Computed values

Compound, Space group, System, Functional, Remark, Cleavage energy E_cl [J/m²]
MoReS4, "Cm, monoclinic", "2D sheet, 3 layers thick", optB88-vdW, -, 0.5
ordered W0.5Mo0.5SSe, "Pm, monoclinic", "2D sheet, 1-layer", PBE+D3(BJ), -, 0.5
MoSeTe, "P63mc, hexagonal", "2D sheet, 5 layers thick", PET-OMAD-S+D3(BJ) (machine-learned potential), -, 1.1
Zr2SnPtS8, "C2/m, monoclinic", "2D sheet, 2 layers thick", SevenNet-0+D3(BJ) (machine-learned potential), -, 0.4
tantalum disulphide, "R-3m, rhombohedral", "2D sheet, 3 layers thick", PBE+D3(BJ), -, 0.6
Hf2PS2Cl, Pm, "sheet, 4 layers", PBE+D3(BJ), -, 0.4
alpha-germanium(II) sulfide, -, "2D sheet, 3 layers thick", rVV10, -, 0.5
Sb2SeTe2, R3m, "sheet, 2 layers", PBE+D3(BJ), -, 0.5
ZrSnS4, "C2/m, monoclinic", "2D sheet, 1-layer", PBE+D3(BJ), -, 0.3
PtS2, P-3m1, "sheet, 1 layer", MACE-MPA-0+D3(BJ) (machine-learned potential), -, 0.7
SnSSe, "P3m1, trigonal", "2D sheet, 5 layers thick", PET-OMat-S+D3(BJ) (machine-learned potential), -, 0.4
ordered WS0.5Se1.5, "P21/m, monoclinic", "2D sheet, 1-layer", PBE+D3(BJ), -, 0.6
Bi2InSbTe6, Pm, "sheet, 2 layers", PBE+D3(BJ), -, 0.5
GeBiSbTe4, "R3m, rhombohedral", "2D sheet, 1-layer", MACE-MPA-0 (machine-learned potential), doubtful: it includes the strain energy of another functional's geometry, 0.1
BAs, P63/mmc, "sheet, 1 layer", r2SCAN+rVV10, -, 0.3
titanium(III) oxybromide, "Pmmn, orthorhombic", "2D sheet, 2 layers thick", rev-vdW-DF2, doubtful, 0.2
PtAsF, "P3m1, trigonal", "2D sheet, 2 layers thick", rev-vdW-DF2, doubtful, 0.8
TiSSe, "P3m1, trigonal", "2D sheet, 1-layer", LDA, -, 0.3
ordered In0.75Ga0.25Se, "Pm, monoclinic", "2D sheet, 1-layer", PBE+D3(BJ), -, 0.3
alpha-arsenic, -, "2D sheet, 4 layers thick", rev-vdW-DF2, doubtful, 0.6
ordered In0.5Ga0.5Se0.5Te0.5, "Cm, monoclinic", "2D sheet, 1-layer", PET-OMat-S+D3(BJ) (machine-learned potential), -, 0.3
CdI2-type hafnium(IV) selenide, -, "2D sheet, 1-layer", PBE+D3(BJ), -, 0.4
ordered Mg0.5Cd0.5ClBr, "Cm, monoclinic", "2D sheet, 1-layer", PET-OMAD-S+D3(BJ) (machine-learned potential), -, 0.3
β-indium(II) selenide, -, "2D sheet, 2 layers thick", PBE+D4, -, 0.3